Simulation summary

wurtzite GaN with Gd on 16.7% of the cation sites, (0001) film at +3% biaxial strain, one quasi-random Ga40Gd8N48 cell, uniform polarization reversal through the layered hexagonal structure by r2SCAN+rVV10 → P_s = ΔP/2 along the c axis 108.0 μC/cm2, average relative displacement of anions and cations on polarization reversal 1.112 Å, path-averaged effective charge of an anion -3.10 e
wurtzite AlN:Y with 8.33% cation substitution and Y columns running along the c axis, stress-free Al44Y4N48 supercell, coherent polarization reversal via the layered hexagonal structure by r²SCAN → P_s = ΔP/2 along the c axis 127.5 μC/cm2
wurtzite GaN with Sc on 33.3% of the cation sites, with the dopants confined to every second basal plane, stress-free, Ga32Sc16N48 cell, uniform polarization reversal through the layered hexagonal structure by PBEsol → P_s = ΔP/2 along the c axis 118.0 μC/cm2
w-AlN:Sc with Sc at 16.7% of cation sites, (0001)-oriented film at -1% epitaxial strain, biaxial, one Al40Sc8N48 special quasirandom structure, uniform switching through the hexagonal layered (h-BN-type) phase by r2SCAN+rVV10 → P_s = ΔP/2 along the c axis 129.0 μC/cm2, average relative displacement of anions and cations on polarization reversal 1.177 Å, path-averaged effective charge of an anion -2.96 e
wurtzite Ga0.75Sc0.25N with compensating vacancies on 4.17% of the cation sites and compensating vacancies on 4.17% of the N sites, stress-free, one quasi-random Ga34Sc12N46 cell, uniform polarization reversal through the layered hexagonal structure by PBEsol (remark: includes an atom's hop to another site) → P_s = ΔP/2 along the c axis 120.9 μC/cm2
wurtzite GaN with Y on 33.3% of the cation sites, (0001) film at 0% biaxial strain, one quasi-random Ga32Y16N48 cell, uniform polarization reversal through the layered hexagonal structure by LDA → P_s = ΔP/2 along the c axis 107.8 μC/cm2
wurtzite AlN with Sc on 25% of the cation sites, with the dopants filling whole columns along c, stress-free, Al36Sc12N48 cell, uniform polarization reversal through the layered hexagonal structure by r²SCAN → P_s = ΔP/2 along the c axis 116.8 μC/cm2
w-AlN:Gd with Gd at 16.7% of cation sites, (0001)-oriented film at -1% epitaxial strain, biaxial, one Al40Gd8N48 special quasirandom structure, uniform switching through the hexagonal layered (h-BN-type) phase by LDA → P_s = ΔP/2 along the c axis 127.5 μC/cm2
w-Al0.75Sc0.25N:Ga with Ga at 16.7% of cation sites, (0001)-oriented film at 0% epitaxial strain, biaxial, one Al28Sc12Ga8N48 special quasirandom structure, uniform switching through the hexagonal layered (h-BN-type) phase by PBEsol → P_s = ΔP/2 along the c axis 118.4 μC/cm2
w-Ga0.75Sc0.25N:Y with Y at 12.5% of cation sites, no applied stress, one quasirandom Ga30Sc12Y6N48 supercell, single-domain homogeneous reversal by way of the h-BN-type structure by r²SCAN → P_s = ΔP/2 along the c axis 107.3 μC/cm2
w-AlN:B with B at 8.33% of cation sites, no applied stress, one quasirandom Al44B4N48 supercell, single-domain homogeneous reversal by way of the h-BN-type structure by r²SCAN → P_s = ΔP/2 along the c axis 138.6 μC/cm2
wurtzite AlN:Sc with 50% cation substitution and Sc columns running along the c axis, stress-free Al24Sc24N48 supercell, coherent polarization reversal via the layered hexagonal structure by PBEsol → P_s = ΔP/2 along the c axis 66.5 μC/cm2
wurtzite Al0.67Sc0.33N with Y on 8.33% of the cation sites, (0001) film at -2% biaxial strain, one quasi-random Al28Sc16Y4N48 cell, uniform polarization reversal through the layered hexagonal structure by r²SCAN → P_s = ΔP/2 along the c axis 115.2 μC/cm2
wurtzite Al0.75Sc0.25N with Y on 16.7% of the cation sites, (0001) film at 0% biaxial strain, one quasi-random Al28Sc12Y8N48 cell, uniform polarization reversal through the layered hexagonal structure by r²SCAN → P_s = ΔP/2 along the c axis 100.8 μC/cm2
w-GaN:Sc with Sc at 25% of cation sites, (0001)-oriented film at -3% epitaxial strain, biaxial, one Ga36Sc12N48 special quasirandom structure, uniform switching through the hexagonal layered (h-BN-type) phase by PBEsol → P_s = ΔP/2 along the c axis 135.6 μC/cm2
w-AlN:B with B at 8.33% of cation sites, (0001)-oriented film at +1% epitaxial strain, biaxial, one Al44B4N48 special quasirandom structure, uniform switching through the hexagonal layered (h-BN-type) phase by r2SCAN+rVV10 → P_s = ΔP/2 along the c axis 134.3 μC/cm2, average relative displacement of anions and cations on polarization reversal 1.131 Å, path-averaged effective charge of an anion -2.99 e